Calculated properties

With r²SCAN, we obtain for LiAsO2 (lithium metaarsenite) (space group No. 4) (remark: without LO-TO splitting) a highest Γ-point phonon frequency of 811 1/cm.